Relaxed structures from a DFT study of As on Si's site next to vanadium (V, which isn't a vacancy) on Si's site in SiC (P63mc)

They can include metastable forms and reference structures, such as a clean host or a free molecule. Learned potentials proposed many of the starting structures, and made any amorphous part.

A periodic cell (AsC200Si198V, charge +2), relaxed in r2SCAN:
400
Lattice="15.3893 0 0 -7.6947 13.3275 0 0 0 20.1545" pbc="T T T"
C 3.078 -0.001 1.889
C 6.155 0 1.888
C 9.233 0 1.889
C 1.542 2.667 1.888
C 4.618 2.666 1.888
C 7.693 2.666 1.888
C 10.768 2.668 1.887
C 13.849 2.665 1.897
C 0.002 5.333 1.888
C 3.079 5.332 1.887
C 6.155 5.332 1.888
C 9.232 5.332 1.888
C 12.307 5.333 1.887
C -4.618 7.997 1.888
C -1.54 7.997 1.889
C 1.54 7.997 1.888
C 4.617 7.996 1.888
C 7.694 7.996 1.888
C -6.156 10.661 1.888
C -3.078 10.662 1.888
C 0 10.662 1.888
C 3.078 10.661 1.888
C 6.155 10.661 1.888
C 4.616 13.323 1.887
C 7.694 13.323 1.887
Si 0.011 1.768 2.481
Si 3.086 1.774 2.509
Si 6.156 1.776 2.515
Si 9.226 1.775 2.513
Si 12.295 1.768 2.481
Si 1.545 4.446 2.505
Si 4.619 4.443 2.515
Si 7.692 4.443 2.516
Si 10.766 4.446 2.511
Si -1.542 4.457 2.481
Si -3.08 7.115 2.513
Si 0.001 7.117 2.509
Si 3.079 7.111 2.515
Si 6.156 7.108 2.517
Si 9.232 7.11 2.516
Si -4.617 9.774 2.515
Si -1.539 9.776 2.516
Si 1.538 9.775 2.515
Si 4.616 9.772 2.516
Si 7.695 9.772 2.516
Si -6.152 12.434 2.513
Si -3.076 12.438 2.516
Si -0.002 12.438 2.516
Si 3.072 12.434 2.513
Si 6.155 12.432 2.511
C 12.262 1.749 4.396
C 0.044 1.75 4.399
C 3.088 1.774 4.413
C 6.156 1.775 4.414
C 9.226 1.776 4.413
C 1.545 4.447 4.41
C 4.618 4.443 4.415
C 7.693 4.443 4.415
C 10.766 4.446 4.412
C -1.54 4.494 4.399
C -3.081 7.115 4.414
C 0.002 7.119 4.413
C 3.079 7.11 4.415
C 6.155 7.108 4.415
C 9.232 7.11 4.415
C -4.616 9.774 4.414
C -1.539 9.775 4.414
C 1.537 9.775 4.414
C 4.616 9.772 4.415
C 7.695 9.772 4.415
C -6.152 12.434 4.414
C -3.077 12.439 4.414
C -0.001 12.439 4.414
C 3.073 12.434 4.413
C 6.155 12.432 4.412
V 13.84 2.66 4.949
Si 6.156 -0.001 5.038
Si 1.571 2.677 5.014
Si 4.627 2.67 5.037
Si 7.688 2.669 5.039
Si 10.738 2.682 5.045
Si 3.092 5.34 5.036
Si 6.157 5.334 5.038
Si 9.222 5.338 5.039
Si 0.026 5.354 5.014
Si 12.28 5.351 5.045
Si -1.542 8.005 5.037
Si 1.547 8.004 5.037
Si 4.62 7.997 5.038
Si 7.693 7.996 5.039
Si 10.765 8.002 5.04
Si 6.156 10.649 5.039
Si -3.078 10.663 5.038
Si -0.001 10.664 5.038
Si 3.077 10.655 5.039
Si 9.234 10.653 5.04
Si -4.611 13.321 5.037
Si 1.533 13.325 5.039
Si 4.614 13.29 5.045
Si 7.696 13.291 5.045
C 3.082 -0.001 6.926
C 6.156 0 6.927
C 9.232 0 6.927
C 1.576 2.647 6.912
C 4.621 2.664 6.927
C 7.693 2.665 6.928
C 10.765 2.664 6.926
C 13.823 2.65 6.918
C -3.081 5.336 6.929
C 3.08 5.332 6.929
C 6.156 5.331 6.928
C 9.232 5.332 6.928
C 0.002 5.373 6.912
C -4.618 7.998 6.928
C -1.539 8.001 6.926
C 1.539 8.001 6.927
C 4.617 7.997 6.928
C 7.694 7.997 6.928
C -6.155 10.661 6.928
C -3.077 10.663 6.927
C 0 10.663 6.927
C 3.076 10.661 6.928
C 6.155 10.661 6.928
C -7.693 13.323 6.929
C 4.611 13.323 6.926
Si 13.844 0.841 7.566
Si 1.55 0.856 7.569
Si 4.623 0.886 7.563
Si 7.693 0.888 7.562
Si 10.763 0.884 7.563
As 0.015 3.563 7.56
Si 3.115 3.567 7.571
Si 6.16 3.557 7.563
Si 9.221 3.558 7.565
Si 12.267 3.573 7.566
Si -1.562 6.246 7.569
Si 1.568 6.245 7.571
Si 4.625 6.225 7.563
Si 7.692 6.222 7.562
Si 10.759 6.229 7.566
Si -3.082 8.891 7.562
Si 0 8.892 7.563
Si 3.082 8.888 7.563
Si 6.157 8.882 7.562
Si 9.231 8.884 7.563
Si -4.614 11.545 7.562
Si 1.537 11.55 7.562
Si 4.614 11.538 7.565
Si 7.696 11.535 7.566
Si -1.539 11.551 7.561
C 1.539 0.887 9.454
C 4.617 0.889 9.455
C 7.694 0.889 9.454
C 10.772 0.888 9.453
C 13.851 0.887 9.451
C 0.002 3.555 9.494
C 3.08 3.556 9.456
C 6.156 3.555 9.455
C 9.232 3.555 9.455
C 12.31 3.555 9.451
C -1.54 6.221 9.454
C 1.541 6.221 9.456
C 4.617 6.22 9.456
C 7.694 6.22 9.455
C 10.771 6.22 9.456
C -3.079 8.886 9.454
C 0 8.886 9.455
C 3.079 8.886 9.455
C 6.156 8.885 9.455
C 9.233 8.885 9.455
C 4.617 11.55 9.455
C 7.695 11.55 9.456
C -4.617 11.55 9.454
C -1.539 11.551 9.454
C 1.539 11.551 9.454
Si 6.157 -0.001 10.082
Si 1.567 2.651 10.097
Si 4.625 2.663 10.085
Si 7.693 2.664 10.082
Si 10.763 2.662 10.083
Si 13.826 2.652 10.095
Si 3.084 5.335 10.088
Si 6.157 5.332 10.083
Si 9.23 5.332 10.083
Si 12.306 5.337 10.086
Si 0.001 5.363 10.097
Si -4.618 8 10.083
Si -1.54 8.006 10.084
Si 1.54 8.006 10.085
Si 4.618 7.998 10.083
Si 7.694 7.997 10.082
Si -6.154 10.66 10.083
Si -3.077 10.663 10.082
Si -0.001 10.665 10.082
Si 3.076 10.662 10.082
Si 6.155 10.659 10.083
Si -4.609 13.322 10.084
Si 1.535 13.326 10.081
Si 4.609 13.322 10.083
Si 7.697 13.321 10.086
C -0.001 0 11.967
C 3.078 0 11.967
C 6.156 0 11.967
C 9.234 0 11.967
C 12.312 0.001 11.966
C -1.539 2.666 11.967
C 1.538 2.666 11.97
C 4.617 2.666 11.968
C 7.695 2.666 11.967
C 10.773 2.666 11.966
C -3.078 5.331 11.967
C 0 5.331 11.97
C 3.078 5.332 11.969
C 6.156 5.331 11.968
C 9.233 5.331 11.968
C -4.617 7.997 11.968
C -1.539 7.997 11.967
C 1.539 7.997 11.968
C 4.617 7.997 11.968
C 7.694 7.997 11.968
C -6.156 10.662 11.968
C -3.078 10.662 11.967
C 0 10.662 11.967
C 3.078 10.662 11.967
C 6.156 10.662 11.968
Si 0 1.774 12.602
Si 3.083 1.774 12.603
Si 6.157 1.776 12.601
Si 9.232 1.776 12.6
Si 12.307 1.775 12.602
Si -1.542 4.445 12.602
Si 1.543 4.445 12.603
Si 4.619 4.443 12.602
Si 7.694 4.443 12.601
Si 10.77 4.443 12.6
Si -3.079 7.111 12.601
Si 0 7.114 12.603
Si 3.079 7.11 12.602
Si 6.156 7.109 12.601
Si 9.233 7.109 12.6
Si -4.617 9.774 12.6
Si -1.539 9.776 12.6
Si 1.539 9.776 12.601
Si 4.616 9.774 12.601
Si 7.695 9.773 12.6
Si -6.155 12.437 12.601
Si -3.076 12.438 12.6
Si 0 12.439 12.6
Si 3.076 12.438 12.6
Si 6.155 12.437 12.6
C 0 1.777 14.493
C 3.078 1.777 14.494
C 6.156 1.777 14.493
C 9.234 1.777 14.493
C 12.311 1.777 14.493
C -1.539 4.443 14.493
C 1.539 4.443 14.493
C 4.617 4.443 14.494
C 7.694 4.443 14.493
C 10.772 4.443 14.493
C -3.078 7.108 14.493
C 0 7.108 14.494
C 3.078 7.108 14.494
C 6.156 7.108 14.494
C 9.233 7.108 14.493
C -4.617 9.774 14.493
C -1.539 9.774 14.493
C 1.539 9.774 14.493
C 4.617 9.774 14.493
C 7.694 9.774 14.493
C -6.156 12.439 14.493
C -3.078 12.439 14.493
C 0 12.439 14.493
C 3.078 12.439 14.493
C 6.155 12.439 14.493
Si 0 -0.001 15.116
Si 3.078 -0.001 15.117
Si 6.156 0 15.117
Si 9.233 0 15.116
Si 12.311 -0.001 15.116
Si -1.54 2.666 15.116
Si 1.539 2.666 15.117
Si 4.618 2.666 15.117
Si 7.694 2.666 15.116
Si 10.771 2.666 15.116
Si -3.079 5.332 15.116
Si 0 5.332 15.117
Si 3.079 5.332 15.117
Si 6.156 5.332 15.117
Si 9.233 5.332 15.116
Si -4.618 7.997 15.116
Si -1.54 7.998 15.117
Si 1.54 7.998 15.117
Si 4.617 7.997 15.117
Si 7.694 7.997 15.117
Si -6.156 10.661 15.116
Si -3.078 10.662 15.117
Si 0 10.663 15.117
Si 3.078 10.662 15.116
Si 6.156 10.661 15.116
C 0 0 17.005
C 3.078 0 17.005
C 6.155 0 17.005
C 9.233 0 17.005
C 12.311 0 17.005
C -1.539 2.666 17.005
C 1.539 2.666 17.005
C 4.617 2.666 17.005
C 7.694 2.666 17.005
C 10.772 2.666 17.005
C -3.078 5.331 17.005
C 0 5.331 17.005
C 3.078 5.331 17.005
C 6.155 5.331 17.005
C 9.233 5.331 17.005
C -4.617 7.997 17.005
C -1.539 7.997 17.005
C 1.538 7.997 17.005
C 4.616 7.997 17.005
C 7.694 7.997 17.005
C -6.156 10.662 17.005
C -3.078 10.662 17.005
C 0 10.662 17.005
C 3.077 10.662 17.005
C 6.155 10.662 17.005
Si 1.54 0.888 17.632
Si 4.617 0.888 17.634
Si 7.694 0.889 17.634
Si 10.771 0.888 17.632
Si 13.85 0.888 17.63
Si 0 3.554 17.63
Si 3.079 3.554 17.632
Si 6.156 3.555 17.633
Si 9.232 3.555 17.632
Si 12.31 3.555 17.63
Si -1.54 6.221 17.632
Si 1.539 6.221 17.632
Si 4.617 6.22 17.634
Si 7.694 6.22 17.634
Si 10.771 6.221 17.632
Si -3.079 8.886 17.634
Si 0 8.886 17.634
Si 3.078 8.885 17.633
Si 6.156 8.885 17.634
Si 9.233 8.885 17.634
Si 4.616 11.549 17.632
Si 7.695 11.549 17.632
Si -4.617 11.55 17.634
Si -1.539 11.551 17.634
Si 1.538 11.551 17.634
C 1.539 0.888 19.53
C 4.617 0.889 19.531
C 7.694 0.889 19.531
C 10.772 0.888 19.53
C 13.85 0.888 19.531
C 0 3.554 19.531
C 3.078 3.555 19.531
C 6.155 3.555 19.53
C 9.232 3.555 19.53
C 12.31 3.554 19.531
C -1.54 6.22 19.53
C 1.539 6.22 19.531
C 4.617 6.22 19.531
C 7.694 6.22 19.531
C 10.771 6.22 19.53
C -3.079 8.885 19.531
C 0 8.885 19.531
C 3.078 8.885 19.53
C 6.155 8.885 19.531
C 9.233 8.885 19.531
C 4.616 11.549 19.53
C 7.694 11.55 19.53
C -4.617 11.55 19.531
C -1.539 11.551 19.531
C 1.539 11.551 19.531
Si 9.231 -0.001 20.15
Si -1.54 2.665 20.137
Si 1.542 2.665 20.142
Si 4.618 2.665 20.149
Si 7.693 2.665 20.15
Si 10.768 2.666 20.143
Si -3.08 5.334 20.143
Si 0.001 5.334 20.142
Si 3.08 5.332 20.148
Si 9.231 5.332 20.149
Si -4.618 7.998 20.15
Si -1.54 7.999 20.149
Si 1.539 7.999 20.149
Si -6.155 10.661 20.15
Si 3.076 10.661 20.15
Si 6.155 10.66 20.149
Si -7.694 13.324 20.143
Si -4.615 13.326 20.149
Si 4.614 13.324 20.143
Si 6.156 0 20.151
Si 6.156 5.331 20.15
Si 4.617 7.997 20.15
Si 7.694 7.997 20.151
Si -3.078 10.663 20.151
Si -0.001 10.663 20.151

A periodic cell (AsC200Si198V, charge +1, net moment 1 μB), relaxed in r2SCAN:
400
Lattice="15.3893 0 0 -7.6947 13.3275 0 0 0 20.1545" pbc="T T T"
Si -1.54 2.665 0.001
Si -3.078 10.662 -0.002
C 6.155 0 1.888
C 9.233 -0.001 1.888
C 1.544 2.666 1.881
C 4.618 2.665 1.887
C 7.692 2.666 1.887
C 10.763 2.668 1.877
C 13.848 2.664 1.913
C 0.002 5.334 1.886
C 3.078 5.331 1.888
C 6.155 5.331 1.888
C 9.231 5.331 1.887
C 12.305 5.335 1.885
C -1.54 7.997 1.89
C 1.539 7.997 1.887
C 4.616 7.995 1.888
C 7.693 7.995 1.888
C 10.77 7.997 1.887
C -3.079 10.661 1.889
C 0 10.662 1.889
C 3.077 10.658 1.886
C 6.155 10.659 1.887
C 9.233 10.659 1.887
C -4.617 13.326 1.889
C 4.614 13.316 1.877
C 7.695 13.317 1.881
Si 0.018 1.761 2.499
Si 3.083 1.775 2.512
Si 6.156 1.776 2.516
Si 9.228 1.776 2.515
Si 12.285 1.76 2.498
Si 1.541 4.443 2.507
Si 4.618 4.442 2.516
Si 7.693 4.442 2.517
Si 10.768 4.442 2.514
Si -1.543 4.462 2.502
Si -3.083 7.113 2.518
Si 0.001 7.115 2.513
Si 3.078 7.109 2.516
Si 6.155 7.107 2.517
Si 9.231 7.108 2.517
Si -4.618 9.773 2.517
Si -1.54 9.775 2.517
Si 1.539 9.774 2.516
Si 4.616 9.771 2.517
Si 7.694 9.771 2.517
Si -6.154 12.432 2.516
Si -3.077 12.438 2.517
Si -0.001 12.439 2.517
Si 3.075 12.433 2.515
Si 6.154 12.434 2.513
C 0.078 1.712 4.382
C 12.232 1.721 4.369
C 3.093 1.774 4.413
C 6.156 1.776 4.414
C 9.221 1.777 4.413
C 1.539 4.442 4.411
C 4.617 4.442 4.415
C 7.692 4.443 4.414
C 10.768 4.443 4.413
C -1.551 4.551 4.395
C -3.089 7.127 4.416
C 0.007 7.127 4.415
C 3.078 7.108 4.415
C 6.155 7.107 4.415
C 9.231 7.108 4.415
C -4.617 9.774 4.414
C -1.539 9.777 4.415
C 1.538 9.774 4.414
C 4.615 9.769 4.414
C 7.694 9.77 4.415
C -6.146 12.42 4.414
C -3.076 12.438 4.414
C -0.001 12.439 4.414
C 3.069 12.423 4.413
C 6.154 12.431 4.413
V -1.532 2.682 4.921
Si 6.157 -0.001 5.037
Si 1.557 2.661 5.007
Si 4.626 2.667 5.036
Si 7.69 2.667 5.037
Si 10.758 2.664 5.035
Si 3.084 5.334 5.034
Si 6.156 5.332 5.037
Si 9.227 5.333 5.037
Si 0.013 5.356 5.011
Si 12.285 5.359 5.041
Si -1.543 8.005 5.035
Si 1.546 8.006 5.037
Si 4.618 7.995 5.037
Si 7.693 7.995 5.038
Si 10.764 8.005 5.039
Si -3.079 10.662 5.036
Si 0 10.664 5.037
Si 3.076 10.655 5.037
Si 6.155 10.654 5.036
Si 9.235 10.652 5.038
Si -4.614 13.32 5.034
Si 1.537 13.325 5.035
Si 4.606 13.308 5.035
Si 7.704 13.295 5.038
C 3.081 -0.001 6.926
C 6.157 0 6.927
C 9.234 0.001 6.926
C 1.576 2.647 6.913
C 4.622 2.664 6.927
C 7.695 2.666 6.927
C 10.77 2.664 6.925
C 13.825 2.662 6.938
C -3.084 5.339 6.932
C 3.079 5.332 6.929
C 6.156 5.331 6.928
C 9.232 5.332 6.928
C 0.004 5.375 6.915
C -4.62 8 6.93
C -1.538 8.002 6.927
C 1.541 8.003 6.928
C 4.617 7.997 6.928
C 7.694 7.996 6.928
C -6.156 10.661 6.929
C -3.077 10.663 6.927
C 0 10.664 6.927
C 3.078 10.662 6.928
C 6.155 10.661 6.928
C -7.693 13.323 6.93
C 4.613 13.326 6.925
Si 1.546 0.859 7.566
Si 4.622 0.886 7.56
Si 7.695 0.889 7.559
Si 10.769 0.887 7.559
Si 13.845 0.865 7.556
As 0.006 3.558 7.564
Si 3.11 3.564 7.567
Si 6.162 3.556 7.561
Si 9.229 3.556 7.559
Si 12.284 3.567 7.562
Si -1.562 6.242 7.567
Si 1.564 6.244 7.569
Si 4.624 6.224 7.561
Si 7.694 6.221 7.56
Si 10.763 6.227 7.564
Si -3.082 8.89 7.56
Si 0.001 8.892 7.561
Si 3.083 8.89 7.561
Si 6.156 8.884 7.56
Si 9.231 8.885 7.562
Si -4.616 11.546 7.56
Si 4.616 11.546 7.56
Si 7.694 11.542 7.563
Si -1.538 11.552 7.559
Si 1.539 11.552 7.559
C 1.54 0.889 9.455
C 4.618 0.889 9.454
C 7.695 0.889 9.454
C 10.773 0.89 9.453
C 13.852 0.889 9.452
C 0.009 3.561 9.505
C 3.081 3.556 9.456
C 6.157 3.555 9.455
C 9.233 3.556 9.454
C 12.308 3.56 9.457
C -1.539 6.222 9.456
C 1.543 6.223 9.457
C 4.618 6.221 9.455
C 7.694 6.221 9.455
C 10.771 6.222 9.457
C -3.078 8.886 9.455
C 0.001 8.887 9.455
C 3.079 8.887 9.455
C 6.156 8.886 9.455
C 9.233 8.886 9.456
C -4.617 11.551 9.454
C -1.539 11.551 9.454
C 1.54 11.552 9.454
C 4.617 11.551 9.454
C 7.695 11.55 9.456
Si 6.158 0 10.079
Si 9.233 0 10.079
Si 1.566 2.654 10.099
Si 4.625 2.664 10.082
Si 7.695 2.665 10.08
Si 10.767 2.665 10.081
Si 13.829 2.656 10.092
Si 3.084 5.335 10.086
Si 6.158 5.332 10.08
Si 9.232 5.332 10.081
Si 12.306 5.336 10.085
Si 0.003 5.362 10.099
Si -4.618 8 10.081
Si -1.54 8.005 10.082
Si 1.541 8.006 10.083
Si 4.618 7.999 10.081
Si 7.694 7.997 10.08
Si -6.155 10.661 10.081
Si -3.077 10.664 10.08
Si 0 10.666 10.079
Si 3.078 10.664 10.08
Si 6.155 10.661 10.08
Si -4.611 13.324 10.081
Si 4.613 13.325 10.079
Si 7.695 13.324 10.083
C 0 0.001 11.967
C 3.078 0.001 11.967
C 6.156 0.001 11.967
C 9.234 0.001 11.966
C 12.312 0.001 11.966
C -1.538 2.667 11.969
C 1.541 2.666 11.973
C 4.618 2.666 11.968
C 7.695 2.666 11.967
C 10.773 2.667 11.967
C -3.078 5.333 11.969
C 0.001 5.334 11.974
C 3.079 5.332 11.969
C 6.156 5.332 11.967
C 9.233 5.332 11.967
C -4.617 7.998 11.968
C -1.539 7.998 11.968
C 1.539 7.998 11.968
C 4.617 7.997 11.967
C 7.695 7.997 11.967
C -6.155 10.663 11.968
C -3.078 10.663 11.967
C 0 10.663 11.967
C 3.078 10.663 11.967
C 6.156 10.663 11.967
Si 0 1.775 12.602
Si 3.083 1.775 12.604
Si 6.158 1.777 12.599
Si 9.233 1.777 12.599
Si 12.308 1.776 12.601
Si -1.542 4.446 12.603
Si 1.542 4.445 12.604
Si 4.619 4.443 12.6
Si 7.695 4.443 12.599
Si 10.771 4.444 12.6
Si -3.079 7.111 12.601
Si 0 7.115 12.604
Si 3.079 7.111 12.601
Si 6.156 7.109 12.599
Si 9.233 7.109 12.599
Si -4.617 9.775 12.599
Si -1.539 9.776 12.6
Si 1.539 9.777 12.6
Si 4.617 9.774 12.599
Si 7.695 9.774 12.599
Si -6.155 12.438 12.6
Si -3.076 12.439 12.599
Si 0 12.44 12.599
Si 3.077 12.44 12.599
Si 6.155 12.438 12.599
C 0 1.778 14.494
C 3.078 1.777 14.495
C 6.156 1.777 14.493
C 9.234 1.778 14.493
C 12.312 1.778 14.493
C -1.539 4.443 14.494
C 1.539 4.443 14.495
C 4.617 4.443 14.493
C 7.695 4.443 14.493
C 10.772 4.443 14.493
C -3.078 7.109 14.494
C 0 7.109 14.495
C 3.078 7.109 14.493
C 6.156 7.108 14.493
C 9.234 7.109 14.493
C -4.617 9.774 14.493
C -1.539 9.774 14.493
C 1.539 9.774 14.493
C 4.617 9.774 14.492
C 7.695 9.774 14.492
C -6.156 12.44 14.493
C -3.078 12.439 14.493
C 0 12.44 14.493
C 3.078 12.44 14.492
C 6.156 12.439 14.492
Si 0 -0.001 15.117
Si 3.078 -0.001 15.117
Si 6.156 0 15.116
Si 9.233 0 15.116
Si 12.311 0 15.117
Si -1.539 2.666 15.118
Si 1.539 2.666 15.118
Si 4.618 2.666 15.117
Si 7.695 2.666 15.116
Si 10.772 2.666 15.117
Si -3.079 5.332 15.117
Si 0 5.332 15.118
Si 3.079 5.332 15.117
Si 6.156 5.332 15.116
Si 9.233 5.332 15.116
Si -4.617 7.997 15.117
Si -1.54 7.998 15.118
Si 1.539 7.998 15.117
Si 4.617 7.997 15.116
Si 7.695 7.997 15.116
Si -6.156 10.662 15.116
Si -3.078 10.662 15.117
Si 0 10.663 15.117
Si 3.078 10.662 15.116
Si 6.156 10.662 15.115
C -0.001 0 17.005
C 3.078 0 17.005
C 6.155 0 17.005
C 9.233 0 17.004
C 12.311 0 17.005
C -1.539 2.666 17.006
C 1.538 2.666 17.006
C 4.617 2.665 17.005
C 7.694 2.665 17.004
C 10.772 2.666 17.005
C -3.078 5.331 17.006
C 0 5.331 17.006
C 3.078 5.331 17.005
C 6.155 5.331 17.005
C 9.233 5.332 17.004
C -4.617 7.997 17.005
C -1.539 7.997 17.006
C 1.538 7.997 17.005
C 4.616 7.996 17.004
C 7.694 7.996 17.004
C -6.156 10.662 17.004
C -3.078 10.662 17.005
C 0 10.662 17.005
C 3.077 10.662 17.004
C 6.155 10.661 17.003
Si 1.539 0.887 17.634
Si 4.617 0.888 17.635
Si 7.694 0.888 17.634
Si 10.771 0.888 17.633
Si 13.85 0.889 17.635
Si -0.001 3.554 17.635
Si 3.079 3.554 17.633
Si 6.156 3.554 17.634
Si 9.232 3.555 17.632
Si 12.311 3.554 17.635
Si -1.54 6.221 17.635
Si 1.539 6.22 17.634
Si 4.617 6.22 17.634
Si 7.694 6.22 17.634
Si 10.771 6.22 17.634
Si -3.079 8.885 17.635
Si 0 8.886 17.635
Si 3.078 8.885 17.634
Si 6.155 8.884 17.634
Si 9.233 8.885 17.634
Si -4.617 11.55 17.635
Si 4.616 11.549 17.632
Si 7.694 11.549 17.633
Si -1.539 11.551 17.635
Si 1.539 11.55 17.634
C 1.539 0.887 19.529
C 4.616 0.888 19.531
C 7.694 0.888 19.53
C 10.771 0.888 19.528
C 13.85 0.889 19.533
C -0.001 3.553 19.534
C 3.079 3.554 19.528
C 6.155 3.554 19.529
C 9.231 3.555 19.527
C 12.311 3.554 19.533
C -1.54 6.22 19.531
C 1.539 6.22 19.53
C 4.616 6.219 19.53
C 7.693 6.219 19.53
C 10.77 6.22 19.529
C -3.079 8.885 19.531
C -0.001 8.885 19.531
C 3.078 8.884 19.529
C 6.155 8.884 19.53
C 9.232 8.884 19.529
C -4.618 11.55 19.531
C 1.539 11.55 19.53
C 4.616 11.547 19.526
C 7.694 11.547 19.528
C -1.54 11.55 19.531
Si 1.542 2.665 20.146
Si 10.767 2.666 20.145
Si 0 5.333 20.147
Si 12.308 5.333 20.148
Si 4.615 13.322 20.145
Si 7.695 13.322 20.147
Si 6.156 0 20.152
Si 9.233 -0.001 20.152
Si 4.618 2.665 20.15
Si 7.693 2.665 20.151
Si 3.079 5.331 20.15
Si 6.155 5.331 20.152
Si 9.231 5.331 20.151
Si -1.54 7.998 20.152
Si 1.539 7.997 20.151
Si 4.616 7.996 20.152
Si 7.694 7.996 20.152
Si 10.771 7.997 20.152
Si 0 10.662 20.152
Si 3.077 10.66 20.15
Si 6.155 10.659 20.151
Si 9.233 10.66 20.151
Si -4.617 13.326 20.151
